First-principles data

Formula & Space group & Case & Theory & Remark & Result \\
\hline
h-boron nitride & - & Mn$_\text{i}$ center & HSE06 & a lower state may be missing; less sure for a partly filled d or f shell; a charge may not be stable; the host's gap may be too narrow; this method missed its lab check & transition level ε(0/−) measured from the VBM 5.46 eV; transition level ε(0/−) measured down from the CBM 0.05 eV \\
dissociative electron attachment to gas-phase NCl$_2$Br yielding Br⁻ and NCl$_2$ & - & - & r²SCAN-D4//ωB97X-D3(BJ) & not checked against measurements & thermochemical onset at 0 K -2.43 eV \\
SiO on O/Mo(110) at an O precoverage of 10.7 atoms/nm² & - & 1.12 nm² cell & rev-vdW-DF2 & this method missed its lab check on clean surfaces; the layer has a lower arrangement that the search missed & energy of adsorption (negative = exothermic) -2.77 eV; ΔE$_{ads}$ relative to the clean surface (positive = weaker adsorption) 0.57 eV \\
Si segregant at the Σ3 (111)[1-10] STGB in bcc W & - & one solute atom per 0.70 nm² & PBEsol & only its sign in r2SCAN was checked against measurements & ΔW$_{sep}$ per solute atom (Rice-Wang), solute at the most stable site of either fracture surface, negative for embrittlement -0.56 eV \\
Rh self-adatom on Rh(111) with 25 at.% Ir in the outermost layer & - & - & PBEsol & not checked against measurements; the added element's arrangement is assumed & minimum activation energy for surface diffusion by hopping 0.431 eV \\
Al(N(CH$_3$)$_2$)2F(ads) on Al$_3$Ta(110) (Al termination) & - & - & detailed balance with unit sticking on rev-vdW-DF2 & this method missed its lab check on binding energies & log10(k$_d$/s⁻¹) for desorption at 200 °C -12.3; log10(k$_d$/s⁻¹) for desorption at 300 °C -6.7; log10(k$_d$/s⁻¹) for desorption at 400 °C -2.8 \\
amorphous Ga$_2$O$_3$ (a-Ga$_2$O$_3$) & - & Ga atom (bonded to 5 O at 1.91 to 1.93 Å), defect-free, quenched sample 2 & r²SCAN with semicore states & such values missed their lab check; a learned potential made the glass & ⁷¹Ga C_Q 16.6 MHz \\
reaction CF$_3$O(g) → CF$_3$(g) + O(g) & - & parent molecule: trifluoromethoxy radical & ωB97M-V//ωB97X-D3(BJ) & not checked against measurements & ΔE$_{diss}$(0 K) 4.29 eV \\
dissociative electron attachment to gas-phase MoCl$_2$Br yielding MoClBr⁻ + Cl & - & - & r²SCAN-D4//ωB97X-D3(BJ) & not checked against measurements & thermochemical onset at 0 K 1.59 eV \\
an O vacancy with added F near the interface of amorphous SiO2 on amorphous InGaZnO4 & - & 2.2 Å into the amorphous InGaZnO4 from interface 2 & HSE06 & one site in one model & net spin polarization N↑ − N↓ in charge state +1 0.00 Bohr magnetons; length of the shortest bond formed by the F atom, with Ga, charge state +1 1.931 Å; intrinsic atomic orbital charge, F atom, q = +1 -0.62 e \\
amorphous InGaZnO4 & - & O atom (bonded to 3 In and 1 Zn; 3.52 Å from the defect) at an O vacancy (charge +2; the missing O was bonded to 1 In and 2 Ga; nearest metals Ga at 1.9 Å, Ga at 2.2 Å, In at 2.3 Å, Zn at 2.8 Å and Zn at 2.9 Å) & r²SCAN & not checked against measurements; a learned potential made the glass; without the cell's charged background, about 0.2 eV higher per unit of positive charge; with the core hole its sign may differ & initial-state O 1s core-level shift (CLS) from the mean O binding energy in the defect-free film -0.06 eV; O 1s BE shift (initial state only, same atom, defective minus pristine) 0.21 eV \\
gas-phase electron-impact dissociative ionization e + TaCl$_2$(OH) → TaCl(OH)⁺ + Cl + 2e & - & - & CCSD(T)//ωB97X-D3(BJ) & not checked against measurements; a ground state's spin is unsure & thermochemical onset at 0 K 12.20 eV \\
amorphous Al2O3 on ZnO(11-20) & - & model's only O atom bonded to two Zn and one Al in the ZnO in a stack & PBEsol on HSE06 geometries & atoms' shifts narrowly missed their lab check; one small model of the interface & initial-state O 1s binding-energy shift (relative to the mean line inside the ZnO) -0.44 eV \\
cubic Pd (palladium) & #225 & N–vacancy complex & PBEsol on rescaled r²SCAN geometries & not checked against measurements; run without spin, though r2SCAN would give the crystal moments & common logarithm of the vacancy content per matrix atom that puts half of the N in N–vacancy complexes at 100 °C -5.8; common logarithm of the vacancy content per matrix atom that puts half of the N in N–vacancy complexes at 400 °C -3.4; common logarithm of the vacancy content per matrix atom that puts half of the N in N–vacancy complexes at 800 °C -2.4 \\
a Si dangling bond (backed by two N and one O) with added H near the interface of Si2N2O on Si(001) & - & 3.5 Å into the amorphous Si2N2O from interface 1 & r²SCAN & one site in one model; a lower structure may be missing; not checked against measurements & energy released on binding a free H atom, with the defect in charge state 0 both before and after 4.09 eV; E$_b$ vs. free H atom (E$_F$ = E$_V$ of Si, positive if bound) 4.09 eV; energy gained on binding a free hydrogen atom when the Fermi level lies at silicon mid-gap 4.09 eV; E$_b$ vs. free H atom (E$_F$ = E$_C$ of Si, positive if bound) 4.09 eV \\
hexagonal AlN (aluminium nitride) & #186 & wurtzite structure, in shear on (0001) along [2-1-10], other stresses relaxed & RPBE & - & τ$_{true}$ at shear strain γ = 1.4% 1.54 GPa; τ$_{true}$ at shear strain γ = 3.5% 3.83 GPa; τ$_{true}$ at shear strain γ = 7% 7.47 GPa; τ$_{true}$ at shear strain γ = 10.5% 10.7 GPa; τ$_{true}$ at shear strain γ = 14% 13.5 GPa; τ$_{true}$ at shear strain γ = 17.5% 15.7 GPa \\
gas-phase ion-pair formation e⁻ + BH2(NMe3) → BH(NMe3)⁺ + H⁻ + e⁻ & - & - & PBE0-D3(BJ)//ωB97X-D3(BJ) & not checked against measurements & thermochemical onset at 0 K 9.14 eV \\
bare TiN(100) & - & reaction Ru(dmbd)(CO)3 → Ru(dmbd)(CO)2* + CO* (Ru(dmbd)(CO)3 = tricarbonyl(2,3-dimethylbutadiene)ruthenium) at a full inhibitor layer of butanethiol (bound by BuSH → C4H9S* + ½ H2; 5.6 per nm²), less one molecule per cell,, 1.78 nm² cell & rev-vdW-DF2//r²SCAN+rVV10 & not checked against measurements; a spectator ligand has slipped on or left its metal; other bonds change too; the inhibitors move aside, over an unknown barrier; the reference layer relaxed to a lower form & ΔE, separated reactants → adsorbed products 2.37 eV \\
polar o-HfO$_2$ with 3.12% of the cations replaced by Ca and 1.56% of the O sites left vacant as compensation & - & (111) film at +3% biaxial strain, one quasi-random Hf31CaO63 cell, uniform polarization reversal with the polar and spacer layers swapping roles & r²SCAN+rVV10 & another path to the same state is lower & saddle-point volume per cation site 35.63 Å^3; calculated E$_{gap}$ (at the transition state) 4.28 eV \\
gas-phase reaction HfCp2Me2 → HfCp2Me + Me & - & - & PBE0-D3(BJ) & not checked against measurements & bond dissociation enthalpy, ΔH_298 274.3 kJ/mol; entropy change of the reaction at 298 K and 1 bar 180 J/(mol K) \\
aqueous-phase [TiF(OH)(H$_2$O)$_4$]2+ & - & octahedral, singlet & ωB97M-V/SMD//B3LYP-D4 with no outer waters & - & E$_{HOMO}$ -12.784 eV; orbital energy of the possibly diffuse LUMO -1.007 eV; solvation energy ΔE$_{solv}$ in implicit solvent -1003.4 kJ/mol; molecular dipole moment referenced to the center of mass 13.27 D \\
otherwise adsorbate-free Si(001) 2×1 surface with one P atom in the subsurface directly under the adsorption site & - & reaction SiH2Cl* → SiH2* + Cl* (decomposition of an adsorbed fragment; the group's Cl moves to a surface Si atom that is three or more bonds from its site, and its Si atom bonds to a surface Si atom that is two bonds from its site) at the two atoms of one dimer (Si-SiH2Cl and Si-Cl), 2.36 nm² cell & HSE06-D3(BJ)//r²SCAN+rVV10 & not checked against measurements; a state with two lone dangling bonds may have a lower, spin-polarized form; its electronic state is in doubt & reaction energy -0.74 eV \\
hydroxylated α-Al$_2$O$_3$(0001) with a bridging OH density of 15.3 nm⁻² & - & band of the bend of OH bonded to two Al and Hf (the lower in wavenumber of 2 such; 2 modes per cell) at the reacting site after the step O-H* + HfCl4 → O-HfCl3* + HCl, 1.4 nm² cell & PBEsol & not checked against measurements; the product may have lower forms; rough, from few k-points & in-plane IR intensity per cell (x + y) 750 km/mol \\
clean Al(110) surface after uptake of 2.2 N atoms/nm² & - & reaction N(g) → N(surface), 0.90 nm² cell & rev-vdW-DF2//r²SCAN+rVV10 & r2SCAN+rVV10 missed its lab check; a rebuilt layer, which a real surface needn't reach & integral reaction energy at this coverage, averaged from zero coverage -6.64 eV \\